Simulation summary

With harmonic transition-state theory on RPBE//rev-vdW-DF2, we obtain for the elementary step *NH → *H + *N on Ru(10-15) a log10(k_f/s⁻¹) at 200 °C of 2.9, a log10(k_f/s⁻¹) at 300 °C of 4.7, a log10(k_f/s⁻¹) at 400 °C of 5.9 and a log₁₀(k_−1/s⁻¹), reverse step, per site with θ = 1 for each reacting adsorbate, T = 300 °C of 1.5.
Calculations on breakdown of RhO(CH2CHCHCH2) already adsorbed on rhodium (211) into RhO* and CH2CHCHCH2* with harmonic transition-state theory on rev-vdW-DF2 (remark: this method missed its lab check on barriers) yield a log10(k_f/s⁻¹) at 200 °C of 9.5, a log10(k_f/s⁻¹) at 300 °C of 10.2, a log10(k_f/s⁻¹) at 400 °C of 10.6 and a log₁₀(k_−1/s⁻¹), reverse step, per site with θ = 1 for each reacting adsorbate, T = 300 °C of 5.8.
With harmonic transition-state theory on rev-vdW-DF2, we obtain for the elementary step *MoO2I2 + *Si(CH3)3 → *MoO2I + *SiI(CH3)3 on the Mo(110) surface (remark: this method missed its lab check on barriers) a log10 k_fwd (s⁻¹ per site, unit coverages) at 200 °C of -10.6, a log10 k_fwd (s⁻¹ per site, unit coverages) at 300 °C of -6.3 and a log10 k_fwd (s⁻¹ per site, unit coverages) at 400 °C of -3.2.
With harmonic transition-state theory on RPBE//rev-vdW-DF2, we obtain for the reaction AlH2(MeCp)* → AlH2* + (MeCp)* on Al/Sc-terminated Al3Sc(111) (remark: DFT didn't follow the whole path) a log10(k_f/s⁻¹) at 200 °C of 5.9, a log10(k_f/s⁻¹) at 300 °C of 7.1, a log10(k_f/s⁻¹) at 400 °C of 8.0, a log₁₀(k_−1/s⁻¹), reverse step, per site with θ = 1 for each reacting adsorbate, T = 300 °C of 3.4 and a common logarithm of the reaction probability per molecule striking the surface from the gas at 300 °C of -3.0.